Within mBJ, VMgO2 (space group C2/m, monoclinic) is found to have a maximum site-projected spin moment of 2.602 μB.
GeSnO4 (space group P2/c, monoclinic) was studied in DFT-PBEsol (remark: without LO-TO splitting), where its highest phonon wavenumber at q = 0 (without LO–TO splitting) equals 756 1/cm.
SnSSe (space group P3m1, trigonal) was studied in r2SCAN+D3(BJ), where its volume equals 24.6 Å^3/atom.
Within DFT-PBEsol, InNb3 (space group P4/mmm, tetragonal) is found to have a near-Fermi-level density of states (DOS, window half-width ≈ 0.2 eV) of 0.631 states/eV per atom, a Drude ħω_p (rms average over x, y and z) of 4.007 eV, a free-carrier plasma energy in the ab plane of 4.312 eV, a directionally averaged resistivity–mean free path product of 14.64 10⁻¹⁶ Ω m², a ρλ figure of merit for basal-plane transport of 13.07 10⁻¹⁶ Ω m² and an out-of-plane (c-axis) ρλ product of 19.29 10⁻¹⁶ Ω m².
Within PET-MAD-S 1.6+D3(BJ) (machine-learned potential), LiGaSe2 (space group P-4m2) is found to have a Voigt–Reuss–Hill shear modulus of 20.21 GPa, a Hill-averaged Young's modulus of 52.30 GPa, an elastic stiffness coefficient c11 of 92.91 GPa, an elastic stiffness coefficient c12 of 10.97 GPa, an elastic stiffness coefficient c13 of 28.72 GPa and an elastic stiffness coefficient c33 of 59.78 GPa.
Within DFT-r2SCAN, AlInTi4C2 (space group P-6m2, hexagonal) is found to have a computed bandgap of 0.00 eV.
AlGa3PN3 (space group Pm, monoclinic) (-1.6% uniaxial strain parallel to [100]) was studied in SevenNet-0 (machine-learned potential) (remark: without LO-TO splitting), where its highest phonon wavenumber at q = 0 (without LO–TO splitting) equals 536 1/cm.
FeRuRhGe (space group F-43m) was studied in MACE-MPA-0 (machine-learned potential) (remark: without LO-TO splitting), where its highest phonon wavenumber at q = 0 (without LO–TO splitting) equals 199 1/cm.